Calculated properties

HISS gives hexagonal aluminum diboride (AlB2) in P6/mmm, #191 a density of states within about 0.4 eV of the Fermi level of 0.105 states/eV per atom.